Calculated properties

PBEsol run on tetragonal Cu4 Rb1 Se3 (P4/mmm), Zn replacing Cu (Zn_Cu), 1 in every 16 substituted finished: substitution energy = -0.6 eV
HSE06 run on tetragonal Ag1 Cu2 P1 Se4 (I4̄2m) finished: calculated smallest direct gap = 1.293 eV